When rhombohedral yttria (Y2O3) [R-3c] is calculated with r2SCAN+rVV10, the computed band gap is 4.96 eV. Experiment gives Y2O3 (cubic, Ia-3) a band gap of 5.6 eV.